Simulation summary

vdW-DF3-opt1 predicts that TiVSnS₆ [R3] (remark: doubtful: it includes the strain energy of another functional's geometry) has a formation energy per atom of -0.9 eV per atom.

SCAN+rVV10 predicts that CsRb₂Ag₃Bi₂ [R-3m] has a hole effective mass mh* harmonically averaged over directions of 0.518 m₀.